First-principles data

formula & case & method & remark & result \\
\hline
clean Ru(0001) surface & reaction [C6H17N2Si]* + Ru(chd)(CO)3 → [C6H17N2Si]Ru(chd)(CO)2* + CO (Ru(chd)(CO)3 = tricarbonyl(1,3-cyclohexadiene)ruthenium) at a full inhibitor layer of bis(dimethylamino)dimethylsilane (bound by SiMe2(NMe2)2 → SiC6H17N2* + ½ H2; 1.9 per nm²), 1.57 nm² cell & rev-vdW-DF2//r2SCAN+rVV10 & not checked against measurements; a spectator ligand has slipped on or left its metal; from a constrained structure, not a true saddle; the true top may be higher & ETS relative to the separated reactants 1.56 eV; ΔE‡ (from the adsorbed state) 2.04 eV \\
methylated amorphous SiO2 with 2.8 × 10¹⁴ Si-CH3/cm² and 1.4 × 10¹⁴ OH/cm² (SiOCH model) & reaction [C8H17O3P]H* + RuO4 → [C8H17O3P]ORuO2(OH)* at a full inhibitor layer of octylphosphonic acid (bound by OctPO3H2 + OH* → PC8H18O3* + H2O; 0.7 per nm²), 1.45 nm² cell & ωB97M-V//r2SCAN+rVV10 & not checked against measurements; its electronic state is in doubt; one patch of a glass that a learned potential made; the slab may have a lower form & ETS relative to the separated reactants 0.69 eV; ΔE‡ (from the adsorbed state) 1.18 eV \\
β-Si3N4(0001) with mixed OH/NH termination (6.0 and 6.0 groups per nm², respectively) & reaction N-H* + HfI4 → N-HfI3* + HI, 1.50 nm² cell & HSE06-D3(BJ)//r2SCAN+rVV10 & r2SCAN+rVV10 missed its lab check on barriers; other bonds change too; the saddle may be that of another motion; the slab has a lower form & ETS relative to the separated reactants 0.56 eV \\
amorphous Al2O3 with 7.2 OH per nm² & reaction Mo(CO)6 → Mo(CO)5* + CO at a full inhibitor layer of (dimethylamino)dimethyl(octyl)silane (bound by SiMe2(nOct)(NMe2) + H* → SiC10H23* + C2H7N; 2.7 per nm²), 1.11 nm² cell & ωB97M-V//r2SCAN+rVV10 & not checked against measurements; from a constrained structure, not a true saddle; one patch of a glass that a learned potential made; the slab has a lower form & ETS relative to the separated reactants 5.66 eV; ΔE‡ (from the adsorbed state) 6.44 eV \\
amorphous carbon-doped silicon oxide (SiCOH) with a methyl/Si molar ratio of two thirds (represented by Si27C18O45H54) & reaction Si-O + HBr → Si-Br + H-O of one molecule with one Si-O bond, at one 1.63 Å bond picked for a low transition state, with the attacked Si bonded to 3 O and 1 C, and the leaving O to 2 Si at an angle of 140° to the bond & PBE0-D3(BJ) on r2SCAN+rVV10 geometries & barely checked against measurements; the glass is a bond-switching model; probably about 0.2 eV too low, to judge by coupled cluster on molecules & transition state energy ETS (referenced to the free gas and pristine glass) 0.79 eV; energy barrier relative to the most stable pre-reaction complex at the bond 1.17 eV \\
clean W(110) surface & reaction [C2H3O2]* + Ta(NMe2)5 → NMe2* + [C2H3O2]Ta(NMe2)4* (Ta(NMe2)5 = pentakis(dimethylamido)tantalum) at a full inhibitor layer of acetic acid (bound by AcOH → C2H3O2* + ½ H2; 7.4 per nm²), less one molecule per cell,, 1.48 nm² cell & optB88-vdW//r2SCAN+rVV10 & not checked against measurements; from a constrained structure, not a true saddle & ETS relative to the separated reactants 7.38 eV; ΔE‡ (from the adsorbed state) 8.18 eV \\
a-Ta2O5 with a surface OH coverage of 4.7 per nm² & reaction O-[C3H9Si]* + MoO2Cl2 → O-MoOCl2(O[C3H9Si])* at a full inhibitor layer of (dimethylamino)trimethylsilane (bound by SiMe3(NMe2) + H* → SiC3H9* + C2H7N; 3.9 per nm²), less one molecule per cell,, 1.27 nm² cell & HSE06-D3(BJ)//r2SCAN+rVV10 & not checked against measurements; one patch of a glass that a learned potential made; the slab has a lower form & ETS relative to the separated reactants 1.21 eV; ΔE‡ (from the adsorbed state) 2.11 eV; adsorbed-product state energy with respect to the isolated reactants -0.48 eV \\
clean Mo(110) surface & reaction MoO2Cl2 → MoO2Cl2* (between the inhibitors) at a full inhibitor layer of butylamine (bound by BuNH2 → C4H10N* + ½ H2; 5.9 per nm²), less one molecule per cell,, 1.54 nm² cell & optB88-vdW//r2SCAN+rVV10 & not checked against measurements; the inhibitors move aside, over an unknown barrier; the top may be a constrained point on the way into the layer & ETS relative to the separated reactants 0.30 eV \\
disordered RuO2 layer on Ru(0001), with 3.8 OH per nm² (a model of ruthenium's native oxide) & reaction O-H* + TiCl4 → O-TiCl3* + HCl, 1.57 nm² cell & RPBE//r2SCAN+rVV10 & r2SCAN+rVV10 missed its lab check on barriers; a structure isn't fully relaxed; its electronic state is in doubt; one patch of a glass that a learned potential made; other bonds change too & ETS relative to the separated reactants 1.07 eV \\
bare Cu(111) & reaction Hf(OtBu)4 → C16H35HfO4* + H* (by C-H scission; Hf(OtBu)4 = tetrakis(tert-butoxo)hafnium) at a full inhibitor layer of butylphosphonic acid (bound by BuPO3H2 → PC4H10O3* + ½ H2; 5.4 per nm²), 1.48 nm² cell & r2SCAN+rVV10 & not checked against measurements; a surface atom is drawn up, over an unknown barrier; from a constrained structure, not a true saddle & ETS relative to the separated reactants 3.05 eV; ΔE‡ (from the adsorbed state) 3.69 eV; ΔETS = ETS(with inhibitor) − ETS(without inhibitor), best site on each surface 3.40 eV \\
bare TiN(100) & reaction MoO2Cl2 → MoO2Cl* + Cl* at a full inhibitor layer of pyridine (bound by pyridine → C5H4N* + ½ H2; 4.5 per nm²), less one molecule per cell,, 1.78 nm² cell & optB88-vdW//r2SCAN+rVV10 & not checked against measurements; from a constrained structure, not a true saddle & ETS relative to the separated reactants -1.50 eV; ΔETS = ETS(with inhibitor) − ETS(without inhibitor), best site on each surface 1.98 eV \\
Cl-terminated Si0.5Ge0.5(100)-(2×1) (one Cl per dimer atom) & reaction Cl* + Si2H6 → H* + SiH2(SiH3)Cl, 1.22 nm² cell & HSE06-D3(BJ)//r2SCAN+rVV10 & r2SCAN+rVV10 missed its lab check on barriers; a lower path may exist; one random arrangement of the alloy & ETS relative to the separated reactants 1.07 eV \\
a-HfO2 with a surface OH coverage of 6.7 per nm² & reaction O-H* + Ru(EtCp)2 → O-Ru(EtCp)* + EtCpH (Ru(EtCp)2 = bis(ethylcyclopentadienyl)ruthenium) at a full inhibitor layer of butylphosphonic acid (bound by BuPO3H2 + OH* → PC4H10O3* + H2O; 3.3 per nm²), 1.19 nm² cell & ωB97M-V//r2SCAN+rVV10 & not checked against measurements; one patch of a glass that a learned potential made & ETS relative to the separated reactants 2.88 eV; ΔE‡ (from the adsorbed state) 3.82 eV; ΔETS = ETS(with inhibitor) − ETS(without inhibitor), best site on each surface 1.97 eV; adsorbed-product state energy with respect to the isolated reactants 2.83 eV; energy of the separated products relative to the separated reactants 2.00 eV \\
Si28B24N54C8H10 model of amorphous SiBCN with 8 at.% hydrogen & reaction B-C + NH3 → B-NH2 + H-C of one molecule with one B-C bond, at one 1.64 Å bond picked for a low transition state and for a low product, with the attacked B bonded to 1 N and 2 C, and the leaving C to 2 B and 2 Si at angles of 91°, 117° and 121° to the bond & r2SCAN+rVV10 & barely checked against measurements; the glass is a bond-switching model; this glass's gap and easiest reactions may be those of defects; probably about 0.2 eV too low, to judge by coupled cluster on molecules & transition state energy ETS (referenced to the free gas and pristine glass) -0.25 eV; energy barrier relative to the most stable pre-reaction complex at the bond 1.08 eV \\
a-TiO2 with a surface OH coverage of 4.1 per nm² & reaction O-[C4H12NSi]* + TiCl4 → O-TiCl3* + [C4H12NSi]Cl* at a full inhibitor layer of bis(dimethylamino)dimethylsilane (bound by SiMe2(NMe2)2 + H* → SiC4H12N* + C2H7N; 2.0 per nm²), less one molecule per cell,, 1.46 nm² cell & r2SCAN+rVV10 & not checked against measurements; one patch of a glass that a learned potential made & ETS relative to the separated reactants -0.01 eV; ΔE‡ (from the adsorbed state) 1.05 eV; adsorbed-product state energy with respect to the isolated reactants -0.83 eV \\